Formula  Symmetry  System  Functional  Defect formation energy [eV]
As2 Ga1 In2 P1  Pm, No. 6  neutral antisite P on the As sublattice (site 1 of 4), supercell size: 24 atoms, reference: pure elements  DFT (r2SCAN)  -0.03